1. Al$_2$MgCa (space group Fm$\bar{3}$m): MS0 theoretical band gap 0.00 eV
2. CdPb$_2$S$_2$Se (space group Cm), +3% (001) biaxial strain, out-of-plane dimension fixed: DFT-HSE06 theoretical band gap 1.69 eV
3. Mo$_3$ZrS$_5$Te$_3$ (space group P3m1): DFT (LDA) theoretical band gap 0.00 eV
4. Mo2WAl9 (space group Fmmm): WC theoretical band gap 0.00 eV
5. FeLiBr$_4$ (space group Cmmm): DFT-HSE06 theoretical band gap 2.14 eV
6. HgLi$_2$I$_4$ (space group I$\bar{4}$2m), at 0.5 gigapascals: PBEsol+D3(BJ) theoretical band gap 1.78 eV
7. B$_2$PSb (space group I$\bar{4}$2d): vdW-DF2 theoretical band gap 1.20 eV
8. BN (space group F$\bar{4}$3m), ε_[001] = +2.4%, uniaxial: Hartree-Fock theoretical band gap 13.41 eV [experiment: unstrained BN (zincblende, F-43m): band gap = 6.4 eV (300 K)]
9. ZnAg$_2$GeS$_2$Se$_2$ (space group Fmm2): B1WC theoretical band gap 1.03 eV
10. Mg$_2$AsH (space group R$\bar{3}$m): TM theoretical band gap 1.74 eV
11. Al$_5$N$_2$P$_3$ (space group R3m), using the Ga$_5$N$_2$P$_3$ cell parameters: GW (G₀W₀@r2SCAN) theoretical band gap 1.22 eV
12. β-MoB (space group Cmcm), +1.6% biaxial strain in the (001) plane: DFT-HSE06 theoretical band gap 0.00 eV [experiment: unstrained MoB (β, Cmcm): band gap = 0 eV (metallic, no gap)]
13. HfSi2C3 (space group Imm2): PBE0-1/3 theoretical band gap 2.44 eV
14. ZnSbP (space group I212121), on the lattice of ZnAsP: DFT-HSE06 theoretical band gap 0.53 eV
15. ordered TlCl$_{0.4}$Br$_{0.6}$ (space group C2/m): DFT-HSE06 theoretical band gap 2.95 eV
16. InAg$_2$ (space group Cmcm), +1.5% (001) biaxial strain, out-of-plane dimension fixed: DFT-HSE06 theoretical band gap 0.00 eV